First-principles data

| Crystal | Space group | Theory | Result |
|---|---|---|---|
| CaNb₂N₃ | P6₃/mcm | HSE06 with spin-orbit coupling | HSE06+SOC band gap 0.00 eV; E_inv (HSE06, negative for inverted bands) -0.58 eV |
| Ga₄GeSb₂Te | I-42m | HSE06 with spin-orbit coupling | HSE06+SOC band gap 0.69 eV; E_inv (HSE06, negative for inverted bands) 0.75 eV |
| CdIn₄Sb₄S | R3m | HSE06 with spin-orbit coupling | HSE06+SOC band gap 0.04 eV; E_inv (HSE06, negative for inverted bands) 0.04 eV |
| BiAsTe3 | R3m | HSE06 with spin-orbit coupling | HSE06+SOC band gap 0.07 eV |
| ZnBe₂Te₃ | Cc | HSE06 with spin-orbit coupling | HSE06+SOC band gap 2.46 eV |
| Ag₂CdSiSe₂S₂ | C2 | HSE06 with spin-orbit coupling | HSE06+SOC band gap 1.74 eV |
| high quartz (SiO₂) | - | HSE06 with spin-orbit coupling | HSE06+SOC band gap 7.49 eV |
| monoclinic GaTe | - | HSE06 with spin-orbit coupling | HSE06+SOC band gap 1.62 eV; E_inv (HSE06, negative for inverted bands) 1.65 eV |
| RuGe₂ | C2/m | HSE06 with spin-orbit coupling | HSE06+SOC band gap 0.14 eV; E_inv (HSE06, negative for inverted bands) 0.94 eV |
| HfSe₅ | Cmcm | HSE06 with spin-orbit coupling | HSE06+SOC band gap 0.11 eV; topological gap (HSE06) 0.00 eV |
| AgPtO₂ | P2/m | HSE06 with spin-orbit coupling | HSE06+SOC band gap 1.74 eV; E_inv (HSE06, negative for inverted bands) 2.07 eV |
| In2GeSe | I-42d | HSE06 with spin-orbit coupling | HSE06+SOC band gap 0.32 eV; E_inv (HSE06, negative for inverted bands) 0.34 eV |
| InSe₃ | P1 | HSE06 with spin-orbit coupling | HSE06+SOC band gap 1.21 eV |
| Ca₄Au₃Sb | I4/mmm | HSE06 with spin-orbit coupling | HSE06+SOC band gap 0.00 eV; E_inv (HSE06, negative for inverted bands) -1.12 eV |
| Bi₄MgTe₇ | P-3m1 | HSE06 with spin-orbit coupling | HSE06+SOC band gap 0.08 eV; E_inv (HSE06, negative for inverted bands) -0.14 eV |
| chalcopyrite AgGaTe₂ | - | HSE06 with spin-orbit coupling | HSE06+SOC band gap 1.02 eV; E_inv (HSE06, negative for inverted bands) 1.02 eV |
| Si₂Se | Pmmn | HSE06 with spin-orbit coupling | HSE06+SOC band gap 0.20 eV; E_inv (HSE06, negative for inverted bands) 0.20 eV; topological gap (HSE06) 0.00 eV |
| RhAs | Pnma | HSE06 with spin-orbit coupling | HSE06+SOC band gap 0.00 eV; E_inv (HSE06, negative for inverted bands) -0.67 eV |